Simulation summary

## Sc4CuAu3 [Im-3m, no. 229]
r²SCAN results
remark: doubtful: the cell and its end members may not have kept one structure
formation energy referenced to the Pm-3m phases of ScAu and ScCu: -3.159 meV atom⁻¹